Simulation summary

We ran r2SCAN+rVV10 on rhombohedral HfTiN$_2$(10-14) surface in R-3m and found that its vacuum work function is 2.5 eV.